Computed values

ordered Ga0.75Al0.25P (P-43m, #215), Cl-for-P substitution (Cl(P)), ordered phase of the alloy by HSE06 => minimum Cl–Al interatomic distance in charge state +2 2.42 Å, displacement of Cl from the lattice site in charge state +2 0.09 Å, minimum Cl–Al interatomic distance in charge state +1 2.35 Å, displacement of Cl from the lattice site in charge state +1 0.14 Å, minimum Cl–Al interatomic distance in charge state 0 2.24 Å, displacement of Cl from the lattice site in charge state 0 0.96 Å
ordered AlSb0.5As0.5 (P-4m2, #115), Cl-for-As substitution (Cl(As)), ordered phase of the alloy by DD-RSH-CAM => minimum Cl–Al interatomic distance in charge state +2 2.41 Å, displacement of Cl from the lattice site in charge state +2 0.39 Å, minimum Cl–Al interatomic distance in charge state 0 2.36 Å, displacement of Cl from the lattice site in charge state 0 1.11 Å
ordered In0.25Al0.75As (P-43m, #215), Cl-for-As substitution (Cl(As)), ordered phase of the alloy by r²SCAN => minimum Cl–Al interatomic distance in charge state +2 2.56 Å, displacement of Cl from the lattice site in charge state +2 0.16 Å, minimum Cl–Al interatomic distance in charge state 0 2.34 Å, displacement of Cl from the lattice site in charge state 0 1.08 Å